Calculated properties

Compound & System & Method & Remark & Film energy relative to the wurtzite-type film [meV per formula unit] \\
\hline
layered hexagonal phase of Al$_{0.75}$Sc$_{0.25}$N with a gallium cation fraction of 8.33%, constrained to stay flat & wz (0001) in-plane lattice, ε$_{∥}$ = -2%, 1 SQS, Al$_{32}$Sc$_{12}$Ga$_{4}$N$_{48}$ & r2SCAN meta-GGA & not checked against measurements & 468.7 \\
layered hexagonal phase of AlN with a gadolinium cation fraction of 8.33%, constrained to stay flat & wz (0001) in-plane lattice, ε$_{∥}$ = -3%, 1 SQS, Al$_{44}$Gd$_{4}$N$_{48}$ & r2SCAN meta-GGA & not checked against measurements & 632.0 \\
layered hexagonal phase of AlN with a lutetium cation fraction of 16.7%, constrained to stay flat & wz (0001) in-plane lattice, ε$_{∥}$ = -1%, 1 SQS, Al$_{40}$Lu$_{8}$N$_{48}$ & DFT (PBEsol) & not checked against measurements & 413.8 \\
layered hexagonal phase of AlN with a lanthanum cation fraction of 16.7%, constrained to stay flat & wz (0001) in-plane lattice, ε$_{∥}$ = +3%, 1 SQS, Al$_{40}$La$_{8}$N$_{48}$ & HSE06 on r²SCAN+rVV10 geometries & not checked against measurements & 295.4 \\
layered hexagonal phase of GaN with an yttrium cation fraction of 33.3%, constrained to stay flat & wz (0001) in-plane lattice, ε$_{∥}$ = +1%, 1 SQS, Ga$_{32}$Y$_{16}$N$_{48}$ & HSE06 on r²SCAN+rVV10 geometries & not checked against measurements & 291.1 \\
layered hexagonal (held flat) GaN & clamped to the wurtzite phase's (0001) plane at -2% biaxial strain & RPA@r²SCAN on r²SCAN+rVV10 geometries & not checked against measurements & 721.7 \\
layered hexagonal phase of Al$_{0.67}$Sc$_{0.33}$N with a gallium cation fraction of 8.33%, constrained to stay flat & wz (0001) in-plane lattice, ε$_{∥}$ = -2%, 1 SQS, Al$_{28}$Sc$_{16}$Ga$_{4}$N$_{48}$ & HSE06 on r²SCAN+rVV10 geometries & not checked against measurements & 390.7 \\
layered hexagonal phase of Al$_{0.75}$Sc$_{0.25}$N with an yttrium cation fraction of 16.7%, constrained to stay flat & wz (0001) in-plane lattice, ε$_{∥}$ = +2%, 1 SQS, Al$_{28}$Sc$_{12}$Y$_{8}$N$_{48}$ & r²SCAN+rVV10 & not checked against measurements & 139.7 \\
AlN:Mg,Ta (16.7 and 8.33 cat%, respectively), layered hexagonal structure with the layers fixed flat & wz (0001) in-plane lattice, ε$_{∥}$ = +1%, 1 SQS, Al$_{36}$Mg$_{8}$Ta$_{4}$N$_{48}$ & r2SCAN meta-GGA & not checked against measurements & 255.2 \\
layered hexagonal phase of Al$_{0.75}$Sc$_{0.25}$N with a gallium cation fraction of 16.7%, constrained to stay flat & wz (0001) in-plane lattice, ε$_{∥}$ = 0%, 1 SQS, Al$_{28}$Sc$_{12}$Ga$_{8}$N$_{48}$ & DFT (PBEsol) & not checked against measurements & 293.1 \\
layered hexagonal (held flat) Al0.75Sc0.25N with La on 8.33% of the cation sites & clamped to the wurtzite phase's (0001) plane at -2% biaxial strain, one quasi-random Al32Sc12La4N48 cell & HSE06 on r²SCAN+rVV10 geometries & not checked against measurements & 467.2 \\
layered hexagonal phase of AlN with a scandium cation fraction of 8.33%, constrained to stay flat & wz (0001) in-plane lattice, ε$_{∥}$ = -2%, 1 SQS, Al$_{44}$Sc$_{4}$N$_{48}$ & r2SCAN meta-GGA & not checked against measurements & 551.3 \\
layered hexagonal phase of AlN with a gadolinium cation fraction of 16.7%, constrained to stay flat & wz (0001) in-plane lattice, ε$_{∥}$ = 0%, 1 SQS, Al$_{40}$Gd$_{8}$N$_{48}$ & HSE06 on r²SCAN+rVV10 geometries & not checked against measurements & 425.0 \\
layered hexagonal phase of Al$_{0.67}$Sc$_{0.33}$N with an yttrium cation fraction of 8.33%, constrained to stay flat & wz (0001) in-plane lattice, ε$_{∥}$ = 0%, 1 SQS, Al$_{28}$Sc$_{16}$Y$_{4}$N$_{48}$ & DFT (PBEsol) & not checked against measurements & 179.2 \\
layered hexagonal (held flat) GaN with Y on 16.7% of the cation sites & clamped to the wurtzite phase's (0001) plane at -2% biaxial strain, one quasi-random Ga40Y8N48 cell & DFT-LDA & not checked against measurements & 527.0 \\
layered hexagonal phase of GaN with an indium cation fraction of 33.3%, constrained to stay flat & wz (0001) in-plane lattice, ε$_{∥}$ = -1%, 1 SQS, Ga$_{32}$In$_{16}$N$_{48}$ & DFT (PBEsol) & not checked against measurements & 542.0 \\